formula & space group & case & theory & remark & result \\
\hline
gallium arsenide (GaAs) & - & Ga-site B, charge 0, atom: As with 1 B at 2.17 Å and 3 Ga at 2.49 Å, 2.2 Å from the defect & r²SCAN ΔSCF & such values missed their lab check; one k-point can split like atoms by about 0.3 eV & As 3d core-level binding energy shift from the defect-free crystal 0.22 eV; As 3d initial-state CLS vs. defect-free bulk 0.23 eV; final-state term of the As 3d CLS (referenced to the defect-free bulk) -0.01 eV \\
Ge & - & complex of an As substitutional and H in an interstitial position, at the measured lattice, charge 0, atom: As with 4 Ge at 2.47 to 3.05 Å, part of the defect & HSE06 ΔSCF on r²SCAN geometries & such values missed their lab check; one k-point can split like atoms by about 0.3 eV & As 3d core-level binding energy shift relative to substitutional As on the Ge site in charge state +1 -0.88 eV \\
c-BAs & - & B-site vacancy, charge -3, atom: As with 3 B at 2.07 to 2.08 Å, 2.0 Å from the defect & r²SCAN ΔSCF & such values missed their lab check & As 3d core-level binding energy shift from the defect-free crystal -2.56 eV; As 3d initial-state CLS vs. defect-free bulk -2.51 eV; final-state term of the As 3d CLS (referenced to the defect-free bulk) -0.05 eV \\
CuAu-type InGaAs2 & - & As-site S, In and Ga in alternate (001) planes (the real alloy is mostly random), charge +1, atom: As with 2 Ga at 2.48 Å and 2 In at 2.61 to 2.64 Å, 4.1 Å from the defect & PBEsol ΔSCF on r²SCAN geometries & such values missed their lab check; one k-point can split like atoms by about 0.3 eV & As 3d core-level binding energy shift from the defect-free crystal 0.26 eV \\
diamond cubic Si & Fd-3m & interstitial As, charge -1, atom: As with 6 Si at 2.26 to 2.91 Å, part of the defect & r²SCAN ΔSCF & such values missed their lab check; one k-point can split like atoms by about 0.3 eV & As 3d core-level binding energy shift relative to substitutional As on the Si site in charge state +1 -2.67 eV; initial-state As 3d binding-energy shift with respect to the As_Si defect with charge +1 -2.35 eV; final-state component of the As 3d CLS (vs. As_Si with q = +1) -0.32 eV \\